First-principles data

- Cu2La2O7Sr in I4/mmm, neutral missing oxygen atom, O-rich: r2SCAN defect formation energy 0.49 eV